formula	symmetry	system	functional	remark	result
clean molybdenum (110) surface	-	tricarbonyl(trimethylenemethane)ruthenium adsorbed on a full inhibitor layer of acetic acid (bound by AcOH → C2H3O* + O* + ½ H2; 3.9 per nm²), slab cell with a surface area of 1.54 nm²	transition-state theory on r²SCAN+rVV10	not checked against measurements; the inhibitors move aside, over an unknown barrier; with estimated vibrations	log10 of the rate constant of molecular desorption in s⁻¹ (150 °C) 12.7
amorphous HfO2 with 6.7 OH per nm²	-	reaction O-H* + Hf(NEtMe)4 → O-Hf(NEtMe)3* + HNEtMe (Hf(NEtMe)4 = tetrakis(ethylmethylamido)hafnium) at a full inhibitor layer of (dimethylamino)trimethylsilane (bound by SiMe3(NMe2) + H* → SiC3H9* + C2H7N; 2.5 per nm²), less one molecule per cell,, 1.19 nm² cell	optB88-vdW//r²SCAN+rVV10	not checked against measurements; crowded by its periodic images; one patch of a glass that a learned potential made; the top may be a constrained point on the way into the layer	activation barrier (from the adsorbed state) 0.81 eV
anatase TiO2 with 2 La for Ti and 1 O vacancy in 24 formula units	-	lowest arrangement found, stress-free, space group Pmm2, the ideal anatase cell's axes a ≤ b	DFT-LDA	not checked against measurements; the anatase cell is partly reconstructed; an anion lies between two sites, so this means little; the cell is polar, so this may be a frozen ferroelectric's response; includes local shifts around the defects	ionic polarization from formal charges 25.4 μC/cm²
a-SiO2 with a surface OH coverage of 4.1 per nm²	-	reaction O-H* + Ru(EtCp)(dmpd) → O-Ru(EtCp)* + Hdmpd (Ru(EtCp)(dmpd) = (2,4-dimethylpentadienyl)(ethylcyclopentadienyl)ruthenium) at a full inhibitor layer of bis(dimethylamino)dimethylsilane (bound by SiMe2(NMe2)2 + H* → SiC4H12N* + C2H7N; 2.1 per nm²), less one molecule per cell,, slab cell with a surface area of 1.45 nm²	HSE06-D3(BJ)//r²SCAN+rVV10	not checked against measurements; one patch of a glass that a learned potential made; the reference layer relaxed to a lower form; the slab has a lower form	reaction energy (from the separated reactants to the adsorbed products) 0.12 eV; reaction energy (from the separated reactants to the separated products) 1.07 eV
bixbyite indium sesquioxide	Ia-3, No. 206	cobalt at the indium position (Co_In), charge 0, spin 2, on the In site with 6 O at a mean 2.18 Å, about S6 symmetry, nucleus: Co with 6 O at 2.06 to 2.08 Å, part of the defect and with the most spin	HSE06 hybrid DFT	not checked against measurements	quadrupole coupling eQVzz/h of ⁵⁹Co -191 MHz; field-gradient asymmetry η 0.00
transition state of the gas-phase reaction Ru(cymene) + Si(OH)(NH2)3 → RuH(OSi(NH2)3)(cymene)	-	singlet path; second reactant: a molecular model of a silanol on nitride; surface modeled: silicon nitride; cymene: p-cymene	ωB97X-D3(BJ)	another of the model's groups binds in the highest saddle, which may lie too low	magnitude of the imaginary frequency 1105 cm-1; Ru-N distance (additional bond between the two reactants) 2.20 Å; Ru-N Mayer bond order (additional bond between the two reactants) 0.40; total Hirshfeld charge on the first reactant's atoms 0.06 e
gas-phase dissociation HfCl3(acac) → HfCl3 + acac	-	acac: acetylacetonato	ωB97M-V//ωB97X-D3(BJ)	not checked against measurements	bond dissociation energy at 0 K 5.59 eV
SiO2/Si0.75Ge0.25(110) strained to Si	-	Si dangling bond (backed by three Si, a centre of the Pb family) with added F near the interface, in the Si0.75Ge0.25, 1.0 Å away from interface 1	HISS	one site in one model; shallow levels aren't counted; a lower structure may be missing	stable charge across the gap of Si0.75Ge0.25 0.00 e